Simulation summary

| Compound | Symmetry | Case | Method | Remark | Ionization potential [eV] | measured |
|---|---|---|---|---|---|---|
| monoclinic GaAlO3 (100) surface | - | 5.9 Å thick | PBE | - | 6.83 | - |
| In3As2Sb (100) surface | No. 119 | 8.8 Å thick | LDA | - | 4.79 | - |
| SnGeO4 | P21/c | (010) surface, 4.7 Å film | PBEsol | - | 8.07 | - |
| MgCdZn2O4 (010) surface | No. 8 | 5.1 Å thick | PBE | - | 5.77 | - |
| zinc silicon nitride (11-20) surface | No. 160 | 7.6 Å thick | HSE06@PBE | - | 6.50 | - |
| BiSbSeTe2 | R3m | sheet, 2 layers | r2SCAN+D3(BJ) | doubtful | 4.94 | - |
| silver sulphide (010) surface | No. 63 | 3.5 Å thick | HSE06@PBE | - | 6.74 | - |
| BaSeS (010) surface | No. 9 | 4.9 Å thick | PBE+D3 | - | 5.39 | - |
| BaCeO2F2 | R3m | (11-20) surface, 4.1 Å film | PBE+U | - | 5.12 | - |
| Ba2Te3 (110) surface | No. 109 | 9.4 Å thick | HSE06 | - | 4.83 | - |
| Zn4SSe3 (11-20) surface | No. 160 | 9.8 Å thick | r2SCAN | - | 6.01 | - |
| beta-indium monoselenide | - | two-dimensional (2D) nanosheet, 3 ML | LDA | - | 5.66 | - |
| CsRbO2 | Imm2 | (100) surface, 8.4 Å film | PBE+D3 | - | 1.88 | - |
| γ-GaSe | R3m | sheet, 3 layers | rev-vdW-DF2 | doubtful | 5.54 | GaSe (phase not stated): ionisation energy = 5.4 eV |
| hawleyite (cadmium sulphide) | - | (110)-oriented surface, 16.7 Å thick | HSE06 | - | 6.63 | CdS (phase not stated): ionisation energy = 6.7 eV (single crystal, (110) face, 1x1 surface) |
| GaAlNAs | P3m1 | (11-20) surface, 8.8 Å film | PBEsol | - | 4.61 | - |
| Zn6TeS2Se3 (100) surface | No. 5 | 17.9 Å thick | PBEsol | - | 5.47 | - |
| Sc4InN5 (001) surface | No. 87 | 9.1 Å thick | PBE | - | 3.94 | - |
| In3PAs2 (010) surface | No. 44 | 19.0 Å thick | WC | - | 4.75 | - |
| AgCu2Al3O6 (100) surface | No. 12 | 19.4 Å thick | PBEsol | - | 5.59 | - |
| cubic cadmium selenide (110) surface | No. 216 | 4.4 Å thick | HSE06@PBE | - | 6.34 | CdSe (phase not stated): ionisation energy = 6.62 eV (single crystal, (110) face, 1x1 surface) |
| M'-yttrium tantalate (010) surface | - | 10.8 Å thick | PBE | - | 7.47 | - |
| thortveitite-type scandium disilicate (110) surface | - | 15.4 Å thick | LDA | - | 7.48 | - |
| diamond (carbon) | - | (111)-oriented surface, 18.6 Å thick hydrogen-passivated film | PBE | - | 3.44 | - |
| InAlO3 | R3c | (11-20) surface, 7.8 Å film | PBE | - | 6.55 | - |
| Ag2LiCl2Br | P3m1 | (11-20) surface, 3.8 Å film | PBE | - | 6.13 | - |
| Bi2SbGaTe6 | Cm | sheet, 2 layers | LDA | - | 5.11 | - |
| Cd2AsCl (11-20) surface | No. 156 | 9.0 Å thick | RPBE | - | 5.01 | - |
| GeSi2 (11-20) surface | No. 156 | 5.9 Å thick hydrogen-passivated film | PBE | - | 4.58 | - |
| molysite (FeCl3) | R-3 | sheet, 2 layers | rVV10 | not the ground state | 7.26 | - |
| NaLaCd4P4 (100) surface | No. 10 | 7.0 Å thick | HSE06@PBE | - | 4.60 | - |
| Al2PSb (11-20) surface | No. 156 | 18.4 Å thick | LDA | - | 4.81 | - |